Computed values

When diffusion of silver atoms along the Σ9 coincidence-site-lattice symmetric tilt boundary (221)[1-10] in fcc copper is calculated with r2SCAN (remark: this method missed its lab check), the vacancy-mediated migration barrier of substitutional Ag on Cu sites along [11-4], as an Ag–vacancy pair is 1.07 eV, the Ag interstitial(cy) migration barrier along [1-10] is 0.52 eV and the Ag interstitial(cy) migration barrier along [11-4] is 0.87 eV.